crystal  symmetry  measured  functional  result
FeC4O4·2H2O  R-3  -  r2SCAN+U+rVV10  net magnetic moment μ 0.09 μB/atom
ZnGe2Br6  C2/c  -  r2SCAN+rVV10  mean atoms-in-molecules (AIM) charge on Zn 1.04 e; mean atoms-in-molecules (AIM) charge on Ge 1.00 e; mean atoms-in-molecules (AIM) charge on Br -0.50 e
SrEuAg2Sb2  P-3m1  -  HSE06 hybrid DFT  calculated band gap 0.13 eV
NdRh3Si2  Imma  -  r2SCAN meta-GGA  neodymium 5d density of states at the Fermi energy per eV per neodymium atom 0.18; rhodium 4d density of states at the Fermi energy per eV per rhodium atom 0.14; silicon 3p density of states at the Fermi energy per eV per silicon atom 0.11
Cs2Au2Se3  C2/c  -  HSE06 hybrid DFT  calculated band gap 2.14 eV
KCa2PuO6  R3  -  r2SCAN+U  energy above hull (E_hull) 50 meV/atom; D_calc 4.85 g cm⁻³
ScHf4Ti  C2  -  r2SCAN meta-GGA  atomic volume 21.7 Å^3/atom
La2PdCuAs2O2  P-4m2  -  r2SCAN meta-GGA  lightness (L*) 61; CIE a* -4; b* (CIELAB color) -7; chroma (C*_ab) 8
Ag3HfF8  Pm-3m  -  r2SCAN meta-GGA  atomic volume 13.4 Å^3/atom
LaTe  P63/mmc  LaTe (NaCl type, Fm-3m): band gap 0 eV (a metal, no gap)  HSE06 hybrid DFT  calculated band gap 0.00 eV
MgNiGe3  Cmmm  -  r2SCAN meta-GGA  real part ε_1 of the complex permittivity for 633 nm light 1.5; imaginary permittivity ε″ at 633 nm 21
Hf2CuSi4  Cmcm  -  r2SCAN meta-GGA  atomic volume 15.5 Å^3/atom